Computed values

formula  system  method  shortest Pb–S separation, defect charge -1 [Å]  magnitude of the Pb displacement from its lattice site for defect charge -1 [Å]  shortest Pb–S separation, defect charge -2 [Å]  magnitude of the Pb displacement from its lattice site for defect charge -2 [Å]
rhombohedral MoS₂  lead substitutional on molybdenum  r²SCAN+rVV10  2.61  0.05  2.60  0.02